Simulation summary

Crystal	Case	Theory	Remark	Energy change from the bare film (per pair of charges put on the faces, taking up HF and giving off H2O, negative if favorable) [eV]
a free-standing (101) film of 12 cation layers cut from polar orthorhombic (Pca21) HfO2	polar axis c, with 1 × (F⁻ added on the positive face and O replaced by F on the negative face) per 36 Å² cell	PBEsol on r2SCAN+rVV10 geometries	not checked against measurements; the bare film is only metastable	-4.735